Simulation summary

With r2SCAN+rVV10, we obtain for C8H20Cu4N2O18P4 (P-1, no. 2) a C44 of 28.5 GPa, a C55 of 14.0 GPa, a C66 of 12.6 GPa, a C14 of -11.6 GPa, a C15 of 0.9 GPa and a C16 of -1.4 GPa.